The step along [1-11] on the (110) surface of cubic niobium [Im-3m] (unreconstructed, one layer high, from the vicinal (6 5 -1) surface with terraces 14.8 Å wide, for the Nb atom with 8 neighbours within 3.41 Å) was studied in PBEsol, where its z − z$_{bulk}$ (z along the outward normal of the vicinal surface) equals -0.23 Å, its average change from bulk in the lengths of bonds to neighboring atoms equals -3.2 % and its mean energy of the filled d states (E$_F$ set to zero) equals -1.46 eV. Within r2SCAN, tetragonal tantalum trialuminide (1 1 0) [I4/mmm] (D022 structure, 16.3 Å slab, relaxed in the 1×1 cell, cut between atomic planes 1.36 Å apart, with Al outermost on one side and Ta and Al on the other, on the side cut with Al outermost, for the outermost Al atom) is found to have an outward displacement from the ideal bulk position of -0.11 Å, a lateral atomic relaxation from the bulk-truncated position of 0.00 Å, a Bader charge of -0.02 e and a minimum Al-Al distance of 2.618 Å. Within PBEsol, the B step (close-packed, with a triangular microfacet) on the (111) surface of Ir [Fm-3m] (unreconstructed, one layer high, from the vicinal (331) surface with terraces 5.5 Å wide, for the Ir atom with 9 neighbours within 3.25 Å) is found to have a z − z$_{bulk}$ (z along the outward normal of the vicinal surface) of -0.07 Å, an average change from bulk in the lengths of bonds to neighboring atoms of -1.6 % and a mean energy of the filled d states (E$_F$ set to zero) of -3.38 eV. The A step (close-packed, with a square microfacet) on the N-ended (111) surface of cubic titanium nitride [Fm-3m] (unreconstructed, one layer high, from the vicinal (223) surface with terraces 12.0 Å wide, second lowest-energy edge termination in PBEsol at midway chemical potentials, whose least coordinated atom is Ti with 3 neighbours, with 1.3 fewer N atoms per period than the crystal and its terraces would have, mean over the N atoms with 3 neighbours within 2.53 Å) was studied in PBEsol, where its z − z$_{bulk}$ (z along the outward normal of the vicinal surface) equals -0.18 Å and its average change from bulk in the lengths of bonds to neighboring atoms equals -9.6 %. The step along [001] on the (110) surface of molybdenum disilicide (C11b structure, unreconstructed, one layer high, from the vicinal (530) surface with terraces 9.0 Å wide, mean over the Si atoms with 8 neighbours within 3.13 Å) was studied in PBEsol, where its z − z$_{bulk}$ (z along the outward normal of the vicinal surface) equals -0.03 Å and its average change from bulk in the lengths of bonds to neighboring atoms equals -0.5 %. Within PBEsol, the step along [011] on the Al-ended (100) surface of RuAl [Pm-3m] (unreconstructed, one layer high, from the vicinal (6 -1 1) surface with terraces 12.6 Å wide, lowest-energy edge termination in PBEsol at midway chemical potentials, whose least coordinated atom is Al with 6 neighbours, stoichiometric, mean over the Al atoms with 9 neighbours within 3.09 Å) is found to have a z − z$_{bulk}$ (z along the outward normal of the vicinal surface) of -0.17 Å and an average change from bulk in the lengths of bonds to neighboring atoms of -2.2 %. cubic zirconium carbide (2 1 1) [Fm-3m] (15.4 Å slab, relaxed in the 1×1 cell, a cut that shares one atomic plane's atoms between the two sides, with C outermost on one side and Zr on the other, on the side cut with C outermost, for the C atom 1.43 Å below the outermost atom) was studied in r2SCAN (remark: may depend on the slab's thickness; a molecule has left the face, so the crystal has begun to decompose; r2SCAN probably overstates the clean faces' magnetism), where its outward displacement from the ideal bulk position equals 0.11 Å, its lateral atomic relaxation from the bulk-truncated position equals 0.20 Å, its Bader charge equals -1.93 e, its d$_{min}$(C-Zr) equals 2.207 Å and its atomic magnetic moment equals 0.00 Bohr magnetons. The B step (close-packed, with a triangular microfacet) on the (111) surface of cubic lead [Fm-3m] (unreconstructed, one layer high, from the vicinal (332) surface with terraces 16.1 Å wide, for the Pb atom with 11 neighbours within 4.18 Å) was studied in PBEsol, where its z − z$_{bulk}$ (z along the outward normal of the vicinal surface) equals 0.07 Å and its average change from bulk in the lengths of bonds to neighboring atoms equals -0.3 %. rhombohedral lithium niobate (01-12) [R3c] (LiNbO3-type structure, 18.7 Å slab, relaxed in the 1×1 cell, cut between atomic planes 0.98 Å apart, with Li outermost on one side and O on the other, on the side cut with O outermost, for the O atom 0.88 Å below the outermost atom) was studied in r2SCAN (remark: may depend on the slab's thickness), where its outward displacement from the ideal bulk position equals 0.22 Å, its lateral atomic relaxation from the bulk-truncated position equals 0.23 Å, its Bader charge equals -1.24 e and its d$_{min}$(O-Nb) equals 1.913 Å. Within PBEsol, a kink in the step along [011] on the (100) surface of cubic silver [Fm-3m] (unreconstructed, from the vicinal (29 -5 3) surface with kinks 11.5 Å apart and terraces 10.4 Å wide, for the Ag atom with 9 neighbours within 3.44 Å) is found to have a z − z$_{bulk}$ (z along the outward normal of the vicinal surface) of 0.04 Å, an average change from bulk in the lengths of bonds to neighboring atoms of -0.2 % and a mean energy of the filled d states (E$_F$ set to zero) of -4.11 eV. The step along [-12-10] (that of faces tilted towards (0001)) on the (10-11) surface of Ru [P63/mmc] (unreconstructed, terrace ending in a close pair of planes, one layer high, from the vicinal (20-23) surface with terraces 10.8 Å wide, second lowest-energy edge termination in PBEsol, whose least coordinated atom is Ru with 7 neighbours, for the Ru atom with 9 neighbours within 3.15 Å) was studied in PBEsol, where its z − z$_{bulk}$ (z along the outward normal of the vicinal surface) equals -0.03 Å, its average change from bulk in the lengths of bonds to neighboring atoms equals -0.8 % and its mean energy of the filled d states (E$_F$ set to zero) equals -2.69 eV. The step along [001] on the (110) surface of cubic nickel monoaluminide [Pm-3m] (unreconstructed, one layer high, from the vicinal (320) surface with terraces 10.1 Å wide, lowest-energy edge termination in PBEsol at midway chemical potentials, whose least coordinated atom is Al with 8 neighbours, with 0.5 more Al atoms per period than the crystal and its terraces would have, for the Al atom with 11 neighbours within 2.98 Å) was studied in PBEsol, where its z − z$_{bulk}$ (z along the outward normal of the vicinal surface) equals 0.13 Å and its average change from bulk in the lengths of bonds to neighboring atoms equals 1.1 %. Within PBEsol, the B step (close-packed, with a triangular microfacet) on the (111) surface of scandium trialuminide (L12 structure, unreconstructed, one layer high, from the vicinal (221) surface with terraces 8.3 Å wide, second lowest-energy edge termination in PBEsol at midway chemical potentials, whose least coordinated atom is Al with 7 neighbours, with 0.33 fewer Sc atoms per period than the crystal and its terraces would have, mean over the Al atoms with 7 neighbours within 3.46 Å) is found to have a z − z$_{bulk}$ (z along the outward normal of the vicinal surface) of -0.08 Å and an average change from bulk in the lengths of bonds to neighboring atoms of -2.0 %. cubic cobalt disilicide (1 1 0) [Fm-3m] (fluorite-type structure, 16.9 Å slab, relaxed in the 1×1 cell, cut between atomic planes 1.88 Å apart, with Co and Si outermost on both sides, for the Si atom 1.88 Å below the outermost atom) was studied in r2SCAN, where its outward displacement from the ideal bulk position equals 0.01 Å, its lateral atomic relaxation from the bulk-truncated position equals 0.01 Å, its Bader charge equals 0.67 e and its d$_{min}$(Si-Co) equals 2.298 Å. A kink in the step along [1-11] on the (110) surface of cubic molybdenum [Im-3m] (unreconstructed, from the vicinal (15 10 -3) surface with kinks 9.9 Å apart and terraces 8.7 Å wide, mean over the Mo atoms with 12 neighbours within 3.25 Å) was studied in PBEsol, where its z − z$_{bulk}$ (z along the outward normal of the vicinal surface) equals 0.04 Å, its average change from bulk in the lengths of bonds to neighboring atoms equals -0.4 % and its mean energy of the filled d states (E$_F$ set to zero) equals -2.53 eV. Within PBEsol, cubic cobalt (1 0 0) [Fm-3m] (15.6 Å slab, relaxed in the 1×1 cell, cut between atomic planes 1.73 Å apart, for the Co atom 1.67 Å below the outermost atom) is found to have an outward displacement from the ideal bulk position of 0.01 Å, a lateral atomic relaxation from the bulk-truncated position of 0.00 Å, a Bader charge of 0.00 e, a minimum Co-Co distance of 2.405 Å and an atomic magnetic moment of 1.65 Bohr magnetons.